We ran DFT-r2SCAN on ThOTe in P4/nmm and found that its VB1–VB2 splitting is 0.00 eV.